First-principles data

| crystal | system | functional | remark | Bader charge on Ga [e] | total ligand charge from Bader analysis [e] | Ga atom outward displacement [Å] | shortest Ga–surface bond length [Å] | number of surface atoms still bonded to the Ga atom |
|---|---|---|---|---|---|---|---|---|
| fluorinated β-Ga2O3 (010) surface with an F coverage of 11.6 nm⁻² | top Ga atom (originally bonded to 3 F and 2 O) carrying 1 OH (the surface has 1 F fewer), 1.37 nm² cell | r2SCAN+rVV10 | the surface is metastable, as it has a lower form | 2.07 | -0.60 | 0.01 | 1.86 | 4 |
| GaF3(01-12) at its fivefold site | top Ga atom (originally bonded to 5 F) carrying 1 PMe3, 2.01 nm² cell | r2SCAN+rVV10 | - | 1.96 | 0.47 | 0.39 | 1.92 | 5 |